- Ti2Ta5 (R-3m, #166): EAM (force field) (remark: without LO-TO splitting) highest phonon wavenumber at q = 0 (without LO–TO splitting) 249 1/cm